First-principles data

- O-enriched TiN(001)/monoclinic HfO$_2$(010)/TiN(001) heterostructure (O excess of 3.7 nm⁻²), Hf atom (bonded to 7 O at 2.15 to 2.28 Å and 1 N at 2.19 Å; bonded to the added N; 3.1 Å into the monoclinic HfO2(010) from the electrode's outer plane) at N on O's site (2.1 Å into the monoclinic HfO2(010) from the electrode's outer plane) in a stack: LAK ΔSCF on r2SCAN geometries (remark: atoms' shifts narrowly missed their lab check; one small model of the interface; the shift's zero is unsure by a few tenths of an eV; the frozen core made Hf's shifts 21% too large in test molecules) Hf 4f binding energy minus its mean over atoms 3 to 5.5 Å from the metal in monoclinic HfO$_2$(010) without the defect 0.05 eV
- HfO$_2$/N-incorporated SiO$_2$ on (001) silicon, Hf atom (bonded to 4 O at 1.95 to 2.16 Å and 1 N at 2.04 Å; 0.4 Å into the amorphous HfO2 from the SiO2/HfO2 interface nearest the channel's lower face) in a stack: HSE06 ΔSCF (remark: atoms' shifts narrowly missed their lab check; one small model of the interface; a final state kept from drawing electrons into an empty level; the frozen core made Hf's shifts 21% too large in test molecules) Hf 4f binding energy shift relative to the average inside the amorphous HfO$_2$ -0.65 eV
- orthorhombic-phase (100) Hf$_{0.5}$Zr$_{0.5}$O$_2$ on top of a-SiO$_2$, Hf atom (bonded to 6 O at 1.93 to 2.52 Å; 2.4 Å from the defect's centre; 1.4 Å into the orthorhombic Hf0.5Zr0.5O2 from the interface) at an O vacancy (charge +2; 0.4 Å into the orthorhombic Hf0.5Zr0.5O2 from the interface) in a stack: r2SCAN ΔSCF on HSE06 geometries (remark: atoms' shifts narrowly missed their lab check; one small model of the interface; the alloy is an ordered stand-in; the frozen core made Hf's shifts 21% too large in test molecules; not converged with the cell's size) Hf 4f core-level shift from the average line within undefected orthorhombic-phase Hf$_{0.5}$Zr$_{0.5}$O$_2$ 0.17 eV
- monoclinic HfO$_2$ (P2$_1$/c), Os substitutional on Hf, charge -2, atom: Hf with 7 O at 1.96 to 2.27 Å, 3.9 Å from the defect: HSE06 ΔSCF on r2SCAN geometries (remark: such values missed their lab check, which had only other elements; the frozen core may make Hf's shifts 10 to 20% too large) binding-energy shift of the Hf 4f photoemission peak from its position in the defect-free material -0.84 eV
- amorphous HfO$_2$/amorphous SiO$_2$ heterostructure, Hf atom (bonded to 5 O at 1.93 to 2.19 Å and 1 H at 2.32 Å; bonded to the added H; 1.4 Å into the amorphous HfO2 from the interface) at an O vacancy with added H (charge +1; at the interface) in a stack: HSE06 ΔSCF (remark: atoms' shifts narrowly missed their lab check; one small model of the interface; the frozen core made Hf's shifts 21% too large in test molecules) ΔE$_B$(Hf 4f) relative to the same atom in the defect-free system 0.46 eV
- amorphous HfO2 on amorphous InGaZnO4, Hf atom (bonded to 6 O at 1.98 to 2.34 Å; 2.3 Å from the defect's centre; 0.8 Å into the amorphous HfO2 from the interface) at an O vacancy (charge 0; 1.9 Å into the amorphous HfO2 from the interface) in a stack: r2SCAN ΔSCF on HSE06 geometries (remark: atoms' shifts narrowly missed their lab check; one small model of the interface; includes a wider rearrangement of the stack; atoms move off their sites; the carrier is trapped on other atoms nearby; the frozen core made Hf's shifts 21% too large in test molecules) ΔE$_B$(Hf 4f) relative to the same atom in the defect-free system -0.21 eV
- cubic Y$_2$O$_3$, pair made of a vacancy on the Y sublattice and a Hf substitutional on Y, charge -2, on the Y site with 6 O at 2.28 Å and the Y site with 6 O at 2.25 to 2.33 Å, atom: Hf with 6 O at 1.99 to 2.26 Å, part of the defect: PBEsol ΔSCF on r2SCAN geometries (remark: such values missed their lab check, which had only other elements; the frozen core may make Hf's shifts 10 to 20% too large) Hf 4f core-level shift with respect to Hf_Y in the +1 charge state -1.03 eV
- rhombohedral perovskite LaAlO$_3$, pair made of a vacancy on the La sublattice and a Hf substitutional on Al, charge -2, atom: Hf with 6 O at 1.97 to 2.07 Å, part of the defect: r2SCAN ΔSCF (remark: such values missed their lab check, which had only other elements; the frozen core may make Hf's shifts 10 to 20% too large) Hf 4f core-level shift with respect to Hf_Al in the +1 charge state -0.35 eV, initial-state component of the Hf 4f XPS chemical shift, referenced to hafnium substituting for aluminum in the +1 charge state -0.37 eV, final-state contribution to the Hf 4f core-level shift relative to Hf on the Al site in charge state +1 0.02 eV
- Hf$_{0.5}$Zr$_{0.5}$O$_2$/SiO$_2$/Si(001), Hf atom (bonded to 1 H at 1.82 Å and 5 O at 1.95 to 2.69 Å; bonded to the added H; 2.6 Å into the amorphous Hf0.5Zr0.5O2 from the SiO2/Hf0.5Zr0.5O2 interface nearest the channel's lower face) at interstitial H (charge -1; 1.6 Å into the amorphous Hf0.5Zr0.5O2 from the SiO2/Hf0.5Zr0.5O2 interface nearest the channel's lower face) in a stack: r2SCAN ΔSCF on HSE06 geometries (remark: atoms' shifts narrowly missed their lab check; one small model of the interface; includes a wider rearrangement of the stack; a final state kept from drawing electrons into an empty level; the frozen core made Hf's shifts 21% too large in test molecules) E$_B$ − ⟨E$_B$⟩ for Hf 4f (average taken inside the amorphous Hf$_{0.5}$Zr$_{0.5}$O$_2$ without the defect) -0.62 eV
- amorphous HfO2 on amorphous In3GaZn2O8, Hf atom (bonded to 5 O at 1.93 to 2.13 Å; 2.1 Å from the defect's centre; 1.5 Å into the amorphous HfO2 from the interface) at an O vacancy (charge 0; 0.5 Å into the amorphous In3GaZn2O8 from the interface) in a stack: PBEsol ΔSCF on HSE06 geometries (remark: atoms' shifts narrowly missed their lab check; one small model of the interface; the frozen core made Hf's shifts 21% too large in test molecules) ΔE$_B$(Hf 4f) relative to the same atom in the defect-free system 0.09 eV, contribution of initial-state effects to the hafnium 4f XPS shift compared with the same atom without the defect 0.21 eV, final-state term of ΔE$_B$(Hf 4f) relative to the same atom in the defect-free model -0.12 eV
- sandwich of m-phase HfO$_2$(010) between molybdenum (110) slabs (oxygen content raised by 5.6 atoms per nm²), Hf atom (bonded to 7 O at 1.97 to 2.34 Å; bonded to the added O; 2.8 Å into the monoclinic HfO2(010) from the electrode's outer plane) at interstitial O (3.8 Å into the monoclinic HfO2(010) from the electrode's outer plane) in a stack: r2SCAN ΔSCF (remark: atoms' shifts narrowly missed their lab check; one small model of the interface; includes a wider rearrangement of the stack; atoms move off their sites; a final state screened by an electron from the metal, up to 1 eV under the poorly screened one; the shift's zero is unsure by a few tenths of an eV; the frozen core made Hf's shifts 21% too large in test molecules) Hf 4f binding energy minus its mean over atoms 3 to 5.5 Å from the metal in monoclinic HfO$_2$(010) without the defect -0.37 eV